Compound & Symmetry & System & Theory & Highest zone-centre vibration of the computed cell [cm⁻¹] \\
\hline
trigonal HgTlPt$_2$Mg$_2$Si$_2$ & #156 & 1 + 1 superlattice & PET-OMAD-S (machine-learned potential) & 342.6 \\
tetragonal SnTiO$_4$ & #119 & 1 + 1 superlattice & PBEsol & 760.9 \\